Computed values

Formula, Symmetry, System, Theory, Remark, Result
Bi2(SO4)3, R-3, n-type carriers, r2SCAN + SOC, -, S at carrier concentration 1e+18 cm⁻³ and T = 600 K -702 μV K⁻¹; S at carrier concentration 1e+19 cm⁻³ and T = 600 K -503 μV K⁻¹; S at carrier concentration 1e+20 cm⁻³ and T = 600 K -304 μV K⁻¹; S at carrier concentration 1e+21 cm⁻³ and T = 600 K -99 μV K⁻¹
BaLaAgS3, Cmcm, n-type carriers, r2SCAN + SOC, -, S at carrier concentration 1e+18 cm⁻³ and T = 600 K -566 μV K⁻¹; S at carrier concentration 1e+19 cm⁻³ and T = 600 K -369 μV K⁻¹; S at carrier concentration 1e+20 cm⁻³ and T = 600 K -182 μV K⁻¹; S at carrier concentration 1e+21 cm⁻³ and T = 600 K -53 μV K⁻¹
CaAg2MgF6, P21/c, n-type carriers, HSE06 + SOC, -, S at carrier concentration 1e+18 cm⁻³ and T = 600 K -500 μV K⁻¹; S at carrier concentration 1e+19 cm⁻³ and T = 600 K -304 μV K⁻¹; S at carrier concentration 1e+20 cm⁻³ and T = 600 K -128 μV K⁻¹
InGa7O12, P-1, n-type carriers, r2SCAN + SOC, -, S at carrier concentration 1e+18 cm⁻³ and T = 600 K -409 μV K⁻¹; S at carrier concentration 1e+19 cm⁻³ and T = 600 K -218 μV K⁻¹; S at carrier concentration 1e+20 cm⁻³ and T = 600 K -73 μV K⁻¹
Cu2ZnSnS4, P-42c, n-type carriers, HSE06 + SOC, -, S at carrier concentration 1e+18 cm⁻³ and T = 600 K -371 μV K⁻¹; S at carrier concentration 1e+19 cm⁻³ and T = 600 K -186 μV K⁻¹; S at carrier concentration 1e+20 cm⁻³ and T = 600 K -76 μV K⁻¹
Y2Se2S, Cmcm, n-type carriers, r2SCAN + SOC, "The undoped crystal's own electrons and holes change the coefficient by 10 μV/K or more up to 10¹⁸ per cm³ at 900 K, and the second set's often at heavier doping and lower temperature too. Those values hang on the gap, and on giving electrons and holes the same relaxation time. r2SCAN usually makes a gap too narrow. HSE06 gives these bands a gap of 1.27 eV", S at carrier concentration 1e+18 cm⁻³ and T = 600 K -516 μV K⁻¹; S at carrier concentration 1e+19 cm⁻³ and T = 600 K -320 μV K⁻¹; S at carrier concentration 1e+20 cm⁻³ and T = 600 K -142 μV K⁻¹
KZn(BH4)Cl2, P21/m, hole-type charge carriers, r2SCAN + SOC, "The holes are so heavy that they may hop rather than move in bands, which the calculation assumes", S at carrier concentration 1e+18 cm⁻³ and T = 600 K 761 μV K⁻¹; S at carrier concentration 1e+19 cm⁻³ and T = 600 K 562 μV K⁻¹; S at carrier concentration 1e+20 cm⁻³ and T = 600 K 364 μV K⁻¹; S at carrier concentration 1e+21 cm⁻³ and T = 600 K 160 μV K⁻¹
Al2SnO(BO3)2, R32, hole-type charge carriers, HSE06 + SOC, "The holes are so heavy that they may hop rather than move in bands, which the calculation assumes", S at carrier concentration 1e+18 cm⁻³ and T = 600 K 827 μV K⁻¹; S at carrier concentration 1e+19 cm⁻³ and T = 600 K 628 μV K⁻¹; S at carrier concentration 1e+20 cm⁻³ and T = 600 K 430 μV K⁻¹; S at carrier concentration 1e+21 cm⁻³ and T = 600 K 228 μV K⁻¹